Simulation summary

compound & method & elastic stiffness constant C$_{33}$ [GPa] & elastic stiffness constant C$_{44}$ [GPa] & elastic stiffness constant C$_{66}$ [GPa] \\
\hline
clinopyroxene CaMgSi$_2$O$_6$ & vdW-DF-cx & 259 & 77.7 & 74.5 \\